Simulation summary

1. MoTiSiGe$_3$ in #5, -2.25% biaxial strain parallel to (010): HSE DOS near E$_F$ (about ±0.2 eV) 0.173 states/eV per atom, energy difference ΔE with respect to the unstrained lattice 19.14 meV/atom, average in-plane stress (tensile positive) -9.868 GPa
2. ordered Hf$_{0.5}$Ti$_{0.5}$O$_2$ in #119: r2SCAN+D3(BJ)-ATM volume 12.6 Å³ per atom